Computed values

ordered InSe₀.₅S₀.₅, sheet by r²SCAN (remark: doubtful) => ionization energy 6.33 eV
PbBi₂Te₄ (I4̄m2, #119) by GGA-PBE => lowest optical phonon at the zone centre (negative if imaginary) -66.83 cm⁻¹
Se (P3121), +2.4% shear strain between [0001] and [11-20] by PBE+D3(BJ) => mean distance to the nearest neighbour 2.443 Å, shortest distance from Se to its first shell of neighbours 2.442 Å, longest distance from Se to its first shell of neighbours 2.446 Å
Hg2Zn2SeTe3 (Pm), +1% biaxial strain in the (001) plane by Stillinger-Weber (force field) => volume 29.8 Å³/atom